First-principles data

[DFT (PBEsol)] nickel tantalum oxide NiTaO4 [I4_1md], (110) surface plane, film 7.0 angstroms in thickness: electron affinity = 6.9 eV
[r²SCAN+rVV10] ScBi3O6 [P21/c]: calculated largest Eg near the Fermi energy = 2.672 eV, calculated electronic gap between occupied and empty levels = 2.672 eV